Computed values

Task: estimate the DFT (PBEsol) result for theta-Al2O3 (-1% uniaxial strain along [010]).
Answer: lowest optical phonon at the zone centre (negative if imaginary) 183.0 cm⁻¹, mean electronic relative permittivity 3.199 and long-wavelength refractive index (mean over directions) 1.788
In experiments on unstrained Al2O3 (phase not stated), the electronic permittivity is 3.1 and the refractive index is 1.76 (mean index).